First-principles data

formula  symmetry  system  theory  result
ordered In0.25Al0.75Sb  P-43m  hole transport  HSE06 + SOC  peak relaxation-time-normalized power factor at 900 K with S at least 100 μV K⁻¹ in absolute value 33 ×10¹⁰ W/(m K² s)
Ba2YAg5S6  C2/m  holes  r²SCAN + SOC  largest ratio of power factor to scattering time at 300 K 3.8 ×10¹⁰ W/(m K² s); largest ratio of power factor to scattering time at 600 K 8.4 ×10¹⁰ W/(m K² s); largest ratio of power factor to scattering time at 900 K 14 ×10¹⁰ W/(m K² s)